First-principles data

- aqueous-phase scission of the silicon–germanium bond in SiH2(GeH3)-GeH3 (a molecular model for SiGe) by the OH⁻ ion, no extra explicit H2O, [etchant] = 1 M, associative mechanism: ωB97M-V/SMD//B3LYP-D4 (remark: this method missed its lab check; with so few waters the barrier may be far off; ωB97M-V's barriers for Ge and SiGe are far above those from measured etch rates) activation free energy at 25 °C (largest rise from the reactants or any earlier minimum) 27.4 kJ/mol, log₁₀(k_TST/s⁻¹) per bond (25 °C, [etchant] = 1 M) 8.0, decimal logarithm of the second-order Eyring rate coefficient per bond in dm³ mol⁻¹ s⁻¹ at 25 °C and infinite dilution 8.0
- aqueous Si(OH)3-Ge(GeH3)3 + HF reaction (Si–Ge cleavage, SiGe cluster model), 3 additional explicit H₂O, etchant at 1 mol L⁻¹, associative reaction path: ωB97M-V/C-PCM//B3LYP-D4 (remark: this method missed its lab check; ωB97M-V's barriers for Ge and SiGe are far above those from measured etch rates) activation free energy at 25 °C (largest rise from the reactants or any earlier minimum) 64.6 kJ/mol, log₁₀(k_TST/s⁻¹) per bond (25 °C, [etchant] = 1 M) 1.5
- breaking of the Si-N bond of the SiN_x model cluster Si(NHSiH3)2F-NHSiH3 by the H3PO4/H3O⁺ pair in water, 1 M pre-complexed etchant, +3 explicit H2O, associative route, alternative to the lowest route found: LC-ωPBE-D3(BJ)/SMD//B3LYP-D4 (remark: this method missed its lab check; ωB97M-V's Si-N barriers are far below those from measured etch rates) activation free energy at 25 °C (largest rise from the reactants or any earlier minimum) 46.2 kJ/mol
- aqueous-phase scission of the silicon–nitrogen bond in Si(NH2)3-NHBH2 (a molecular model for SiBN) by the HF2⁻ ion, 3 additional explicit H₂O, etchant at 1 mol L⁻¹, associative reaction path: ωB97M-V/SMD//B3LYP-D4 (remark: this method missed its lab check; probably overstates the barrier, as another protonated group would leave first; ωB97M-V's Si-N barriers are far below those from measured etch rates) Gibbs free energy of activation ΔG‡ at 25 °C for the greatest climb from the reactants or any previously reached minimum (whether or not on the path) 80.3 kJ/mol, log₁₀(k_TST/s⁻¹) per bond (25 °C, [etchant] = 1 M) -1.3, decimal logarithm of the second-order Eyring rate coefficient per bond in dm³ mol⁻¹ s⁻¹ at 25 °C and infinite dilution 2.3
- aqueous cleavage of the Zn-O bond of Zn(OH)(H2O)2-OZn(OH)(H2O)2 (a cluster model of an oxide of In, Ga, Zn or Sn, such as IGZO or ITO) by NH2OH (by its O), 3 additional explicit water molecules, 1 M etchant, pathway in which the metal first binds the incoming group: r2SCAN-D4/SMD//B3LYP-D4 (remark: this method missed its lab check; the metal has fewer neighbors than in many solids, so may react far more easily than its film; the metal may hold too few waters; ωB97M-V's barriers on metals are below measured ones; forms with a further bridge, which can be much lower, were left out) Gibbs free energy of activation ΔG‡ at 25 °C for the greatest climb from the reactants or any previously reached minimum (whether or not on the path) 30.2 kJ/mol, log₁₀(k_TST/s⁻¹) per bond (25 °C, [etchant] = 1 M) 7.5
- Hf–N bond scission in HfF3-NHHf(OH)3 (oxidized Hf nitride surface cluster) by aqueous H2O2 with retention of the O–O bond, 3 additional explicit water molecules, 1 M etchant, pathway in which the metal first binds the incoming group: PBE0-D3(BJ)/SMD//B3LYP-D4 (remark: this method missed its lab check; the metal has fewer neighbors than in many solids, so may react far more easily than its film; the metal may hold too few waters; ωB97M-V's barriers on metals are below measured ones; forms with a further bridge, which can be much lower, were left out) activation free energy at 25 °C (largest rise from the reactants or any earlier minimum) 62.9 kJ/mol, log₁₀(k_TST/s⁻¹) per bond (25 °C, [etchant] = 1 M) 1.8
- aqueous etching of the B–O linkage of the cluster B(OH)F-OSi(OH)3, modelling borosilicate glass, by HF in combination with H3PO4, 3 additional explicit water molecules, 1 M preassociated etchant, associative pathway: ωB97M-V/C-PCM//B3LYP-D4 (remark: this method missed its lab check; rough, as its top isn't a saddle) activation free energy at 25 °C (largest rise from the reactants or any earlier minimum) 43.8 kJ/mol, log10 of the Eyring rate constant per bond (s⁻¹) at 25 °C and 1 M preassociated etchant 5.1
- Ge–Ge bond scission by OH⁻ in water for the germanium model cluster Ge(OH)2F–GeH3, 3 additional explicit H₂O, etchant at 1 mol L⁻¹, associative reaction path: PBE0-D3(BJ)/SMD//B3LYP-D4 (remark: this method missed its lab check; ωB97M-V's barriers for Ge and SiGe are far above those from measured etch rates) activation free energy at 25 °C (largest rise from the reactants or any earlier minimum) 84.4 kJ/mol, log₁₀(k_TST/s⁻¹) per bond (25 °C, [etchant] = 1 M) -2.0
- HF2⁻-mediated Si–N bond breaking in the Si(OH)3-NH2 cluster model of silicon nitride in water, no extra explicit H2O, [etchant] = 1 M, associative mechanism: LC-ωPBE-D3(BJ)/SMD//B3LYP-D4 (remark: this method missed its lab check; with so few waters the barrier may be far off; ωB97M-V's Si-N barriers are far below those from measured etch rates) activation free energy at 25 °C (largest rise from the reactants or any earlier minimum) 58.3 kJ/mol, log₁₀(k_TST/s⁻¹) per bond (25 °C, [etchant] = 1 M) 2.6
- aqueous cleavage of the Si-O bond of SiF-O at a corner of the prism Si6O9, on the edge between its two triangles, whose other corners bear H (a cluster model of SiO2) by HF with H3O⁺, 1 M pre-complexed etchant, +3 explicit H2O, associative route, alternative to the lowest route found: ωB97M-V/C-PCM//B3LYP-D4 (remark: this method missed its lab check) activation free energy at 25 °C (largest rise from the reactants or any earlier minimum) 72.2 kJ/mol
- reaction in which Br2 in water oxidizes the indium–phosphorus bond of the InP model cluster In(OH)2(H2O)-PH2, 3 more waters included explicitly, 1 mol dm⁻³ etchant, oxidation proceeds stepwise: r2SCAN-D4/SMD//B3LYP-D4 (remark: this method missed its lab check; rough, as its top isn't a saddle; the metal has fewer neighbors than in many solids, so may react far more easily than its film; the metal may hold too few waters; ωB97M-V's barriers on metals are below measured ones) activation free energy at 25 °C (largest rise from the reactants or any earlier minimum) 16.2 kJ/mol, log₁₀(k_TST/s⁻¹) per bond (25 °C, [etchant] = 1 M) 10.0
- oxidation of the Si–C bond in low-k OSG (modeled as a Si(OH)2F-CH3 cluster) by H2SO5 in water, 3 additional explicit water molecules, 1 M preassociated etchant, stepwise oxidation: ωB97M-V/SMD//B3LYP-D4 (remark: this method missed its lab check; probably too high, as this functional overestimates saddles with a long O-O bond) activation free energy at 25 °C (largest rise from the reactants or any earlier minimum) 147.0 kJ/mol, log10 of the Eyring rate constant per bond (s⁻¹) at 25 °C and 1 M preassociated etchant -13.0